Simulation summary

HSE06-D3(BJ)//r2SCAN+rVV10 predicts that the etch step (*Ge)SiCl3 + Cl(g) → *Ge• + SiCl4(g) (Cl• breaking the last Si-Ge back bond, from the Si side; once the site has reacted with 2 Cl2; Ge in place of two of the site's Si neighbours) on Si(100)-(2×1), with one Cl on each dimer atom (1.18 nm² cell) (remark: this method missed its lab check on barriers; includes the strain of a crowded layer; semilocal DFT tends to lower or remove radicals' barriers; without the halogen atom's spin-orbit coupling) has a transition-state energy (relative to the separated reactants) of 0.30 eV.